Simulation summary

tetragonal Cs2InCl5 (space group P4/mmm), under uniaxial strain of +1% in the [100] direction, other dimensions fixed by PET-OMat-S (machine-learned potential) → energy difference ΔE with respect to the unstrained lattice 0.187 meV per atom, σ (uniaxial, tension positive) 0.156 GPa